Computed values

Within HSE06 on r2SCAN geometries, a Ga atom (bonded to 4 O at 1.84 to 1.89 Å) in InGaZnO₄ quenched into the amorphous state at 270 K ps⁻¹ (defect-free, quenched sample 8) (remark: such values missed their lab check; a learned potential made the glass) is found to have a NQCC C_Q for Ga-71 of 18.0 MHz.